Computed values

## TaNbCN (space group P3m1), at 5 GPa
SCAN results
electronic density of states near the Fermi level (within about 0.2 eV): 0.376 states/eV per atom
average Fermi velocity: 4.708 10⁵ m/s

## Ba2BiTaO6 (space group P4/mmm)
RPBE results
electronic density of states near the Fermi level (within about 0.2 eV): 0.079 states/eV per atom

## PbSi3C3Sn (space group Cm)
PBE results
electronic density of states near the Fermi level (within about 0.2 eV): 0.237 states/eV per atom

## GeSe (space group F-43m)
rev-vdW-DF2 results
electronic density of states near the Fermi level (within about 0.2 eV): 0.199 states/eV per atom
average Fermi velocity: 3.660 10⁵ m/s
ΔE relative to the B1 phase: 301.4 meV per atom